Simulation summary

Ge impurity at the (21-31) twin boundary of hcp Ru (0.93 nm² per solute atom) was studied in RPBE (remark: the same calculation in r2SCAN missed its lab check), where its impurity segregation energy from substitutional solution in bulk ruthenium, energetically most favourable site (negative if bound) equals -0.98 eV.